crystal, space group, case, functional, remark, result, lab value
CaIn2SiGe, "C2/m, no. 12", -, PET-MAD-S 1.6 (machine-learned potential), -, bulk modulus K 51 GPa, -
MgZn2Se3, "P63mc, no. 186", -, rSCAN, -, calculated E_g 2.1 eV, -
TiV2, "Cmmm, no. 65", -, r²SCAN+SOC, -, calculated E_g 0.0 eV, -
Mo2TiSi3, "Amm2, no. 38", -, r2SCAN, -, volume per atom 14 Å³ per atom, -
In2Al4N3Sb3, P3m1, -, HSE06, -, electronic DOS in a window of about ±0.4 eV centered on the Fermi energy 0.130 states/eV per atom, -
InAsS, "P21/m, no. 11", -, PET-OMat-S (machine-learned potential), without LO-TO splitting, top zone-centre optical mode 261 cm⁻¹, -
ScHfN, "P3m1, no. 156", -, r2SCAN, -, volume per atom 16 Å³ per atom, -
La4CoIr3Ge4, "I-42m, no. 121", -, PET-OMat-S (machine-learned potential), -, formation energy -0.7 eV per atom, -
InTaO4, Cmmm, -, PBEsol, -, formation energy -2.4 eV per atom, -
InAl4N5, Imm2, -2% biaxial strain in the (001) plane, r2SCAN, without LO-TO splitting, top zone-centre optical mode 814 cm⁻¹, -
Ce2PdZnO6, "R-3, no. 148", -, r2SCAN, -, total magnetic moment per atom 0.2 Bohr magnetons per atom, -
Tl2MnSnS4, "I-42m, no. 121", -, r²SCANh, -, largest atomic spin magnetic moment 4.476 Bohr magnetons, -
Nb4Co3Ir, "I4/mmm, no. 139", uniaxial strain ∥ [110]: -4.5%, LDA, -, volume per atom 14 Å³ per atom, -
Hf3Al4B2, "R32, no. 155", -, r2SCAN, doubtful: the cell and its end members may not have kept one structure, mixing energy relative to HfB2 and HfAl2 in the P6/mmm structure 348.4 meV/atom, -
Na2Li2CaP2, "R-3m, no. 166", uniaxial strain ∥ [1-100]: -0.8%, PBEsol, -, lowest zone-center optical phonon frequency (negative if imaginary) 133.6 cm⁻¹, -
AuSn, "Cmcm, no. 63", -, r2SCAN, -, formation energy -0.1 eV per atom, "AuSn (hexagonal, P63/mmc): formation enthalpy = -30.5 kJ/mol (298 K)"